First-principles data

We ran r²SCAN+rVV10 on TlBi(IO3)4 in No. 18 (remark: without LO-TO splitting) and found that its highest zone-center phonon is 794 cm⁻¹.
When NASICON-type Na4Zr2Si3O12 is calculated with DFT-r2SCAN (remark: without LO-TO splitting), the highest zone-center phonon is 1079 cm⁻¹.
We ran DFT-r2SCAN on LuZnF5 in Cm (remark: without LO-TO splitting) and found that its highest zone-center phonon is 553 cm⁻¹.
We ran DFT-HSE06 on zircon-type TaBO4 (remark: without LO-TO splitting) and found that its highest zone-center phonon is 1015 cm⁻¹.